With r2SCAN+rVV10, we obtain for Ac3N2Cl3 in Cmcm a calculated electronic band gap of 1.34 eV.

Calculations on CoIr2Ga4 in R-3m with DFT-r2SCAN yield a ρλ product along the least favorable axis of 23.5 ×10⁻¹⁶ Ω m² and a spin polarisation of the current of -1 %.

With DFT-r2SCAN, we obtain for SrCaSn3 in Cmcm a mean net atomic charge of Sr from Bader analysis of 1.41 e, a mean net atomic charge of Ca from Bader analysis of 1.37 e and a mean net atomic charge of Sn from Bader analysis of -0.93 e.

Calculations on KLiAgCl3 in P2_1/m with r2SCAN+rVV10 yield a ⟨V_Bader⟩(K) of 20.5 Å³, a ⟨V_Bader⟩(Li) of 3.5 Å³, a ⟨V_Bader⟩(Ag) of 19.1 Å³ and a ⟨V_Bader⟩(Cl) of 31.0 Å³.

Calculations on TlPbMnCl5 in C2/c with r2SCAN+U+rVV10 yield a net spin moment of 0.00 μB/atom.

Calculations on CuSb2 in Pnnm with DFT-r2SCAN yield a volume per atom of 23.1 Å³ per atom.

With r2SCAN+U shifted to the HSE06 gap, we obtain for MgFeGeO4 in Imma a calculated onset energy in excess of the band gap Eg of 1.09 eV, an absorption threshold for vertical transitions at α = 10 μm⁻¹ of 4.84 eV, an absorption coefficient at 589 nm from direct transitions of 0.00 per μm and an ideal solar conversion efficiency of a 0.5 micron thick PV cell without phonon-assisted absorption of 1.7 %.

Calculations on Cs2Pd3ThS6 in Fmmm with r2SCAN+rVV10 yield a mean net atomic charge of Cs from Bader analysis of 0.83 e, a mean net atomic charge of Pd from Bader analysis of 0.27 e, a mean net atomic charge of Th from Bader analysis of 2.30 e and a mean net atomic charge of S from Bader analysis of -0.80 e.

With DFT-r2SCAN, we obtain for Ag3GeP7 in P21/m a bandgap pressure coefficient αP of -10.5 meV/GPa, a calculated dE_g/d ln V of 0.79 eV, a calculated dE_g^dir/d ln V of 0.74 eV and a B of 75.5 GPa.

Calculations on Gd2NiPtO6 in P2_1/c with r2SCAN+U yield a volume per atom of 11.7 Å³ per atom.

With DFT-HSE06, we obtain for Ag2Cr2SbS6 in C2/m a calculated minimum vertical gap between the valence and conduction bands of 1.02 eV and a calculated band gap in the presence of spin-orbit coupling of 0.77 eV.

With DFT-r2SCAN, we obtain for CaPt2ZnSi in P4/nmm (remark: elastically unstable) a C11 of 155 GPa, a C12 of 77.9 GPa, a C13 of 117 GPa, a C33 of 186 GPa, a C44 of 41.3 GPa and a C66 of -5.3 GPa.